Simulation summary

At the r²SCAN+U level, delafossite CuFeO2 [R-3m] shows a bulk modulus B of 161 GPa. As measured, CuFeO2 (R-3m) has a bulk modulus of 156 GPa (delafossite, powder, 3rd-order Birch-Murnaghan fit, high-pressure XRD). At the r2SCAN level, MgGa2N2 [R-3m] shows a bulk modulus B of 150 GPa. At the r²SCAN+rVV10 level, Mg2Ga2S5 [P-3m1] shows a bulk modulus B of 47 GPa. At the r²SCAN+rVV10 level, Sc4Te4Se [C2/m] shows a bulk modulus B of 54 GPa.